* W at an Al site of the metastable coincidence interface joining the (110) face of RuAl to the O-terminated (0001) face of α-quartz SiO2, most stable site, one solute atom per 1.26 nm², matched at 10:6 surface cells, rotated by 0°, SiO2 strained by 1.1% and -1%: r2SCAN (remark: an idealized interface, with no sites tried inside the SiO2; the partner has distorted; the clean interface may be only metastable; may not be fully relaxed; the host has moments that may be an artifact; the interface was relaxed in a higher electronic state) solute-to-nearest-Ru distance for the W solute 2.46 Å, solute-to-nearest-Al distance for the W solute 3.01 Å, W solute charge from Bader analysis 0.96 e, W solute Voronoi volume 14.7 Å³